Calculated properties

Q: What does r2SCAN give for orthorhombic ordered Si0.5Sn0.5 [#51] (+2.4% biaxial strain in the (001) plane)?
A: The lattice constant a is 4.285 Å, the lattice constant b is 4.361 Å, the lattice constant c is 5.930 Å, the density is 4.399 g/cm³, the mean distance to the nearest neighbour is 2.549 Å and the shortest distance from Si to its first shell of neighbours is 2.474 Å.

Q: What does r2SCAN+D3(BJ) give for orthorhombic SiC [#65]?
A: The lattice constant a is 3.790 Å, the lattice constant b is 9.627 Å, the lattice constant c is 3.141 Å, the density is 2.324 g/cm³, the mean distance to the nearest neighbour is 1.620 Å and the shortest distance from C to its first shell of neighbours is 1.370 Å.
Experiment gives SiC (α, P63mc) a density of 3.2 g/cm³ (ceramic, sintered).